DFT results

crystal & space group & functional & T$_{c}$ (anisotropic Eliashberg, r2SCAN) [K] \\
\hline
Al1 Lu1 Pd1 & P$\bar{6}$2m & anisotropic Eliashberg theory in r2SCAN & 0.5 \\
C5 Zr6 & C2/m & anisotropic Eliashberg theory in r2SCAN & 0.0 \\
Au1 In2 Na1 & Cmcm & anisotropic Eliashberg theory in r2SCAN & 0.1 \\
HfCu4Cd & F-43m & anisotropic Eliashberg theory in r2SCAN & 0.0 \\
Al1 Cu1 Pt2 & P4/mmm & anisotropic Eliashberg theory in r2SCAN & 0.0 \\
Ag3 Al1 Sr2 & Cm & anisotropic Eliashberg theory in r2SCAN & 0.2 \\
YNiIn2 & Cmcm & anisotropic Eliashberg theory in r2SCAN & 0.0 \\
Sc8C2N3 & C2/m & anisotropic Eliashberg theory in r2SCAN & 0.0 \\